## diamond cubic Si [Fd-3m], W on Si's site, charge 0, spin 1, about Td symmetry
PBEsol on HSE06 geometries results
total spin population on the Si atoms: 0.65 electrons
total spin population on the W atoms: 1.35 electrons